First-principles data

RbGeBr2I (space group No. 11) by HSE06 (remark: doubtful: it relaxed to a cell whose proportions differ from the given one's by over 8%) -> calculated width of the largest electronic gap close to E_F 3.204 eV, calculated energy of the lowest unoccupied state relative to the highest occupied state 3.204 eV
monoclinic gallium oxide, Cu at the Ga position (4-fold site), 1 out of 12 by r2SCAN (remark: doubtful) -> calculated width of the largest electronic gap close to E_F 1.810 eV; vs lab value: undoped Ga2O3 (C2/m): band gap = 4.9 eV (direct)
Mg3HgTe4 (space group No. 215), Bi at the Te position, 1 out of 16 by r2SCAN -> calculated width of the largest electronic gap close to E_F 1.226 eV, calculated energy of the lowest unoccupied state relative to the highest occupied state 0.000 eV
MgZn7S4Se4 (space group No. 1) by evGW0@r²SCAN -> calculated width of the largest electronic gap close to E_F 3.113 eV, calculated energy of the lowest unoccupied state relative to the highest occupied state 3.113 eV